DFT results

Within r2SCAN, Pb3Ir4Ge [#25] is found to have a calculated density of 15.28 g cm⁻³, a mean NN distance of 2.650 Å, a lattice constant a of 4.006 Å, a length of lattice vector b of 5.732 Å, a lattice parameter c of 6.926 Å and a mean Ge–neighbor distance (6 nearest neighbors) of 2.591 Å.

Zr4MoW3Si4 [C2/m] was studied in r2SCAN, where its calculated density equals 9.011 g cm⁻³, its mean NN distance equals 2.689 Å, its lattice constant a equals 5.389 Å, its length of lattice vector b equals 14.29 Å, its lattice parameter c equals 5.385 Å and its conventional unit-cell parameter β equals 91.50 °.